Simulation summary

Q: What does r2SCAN+rVV10 give for C₁₆H₁₂Mn₃N₂O₁₆ (P1̄)?
A: The ΔH_f is -0.86 eV/atom.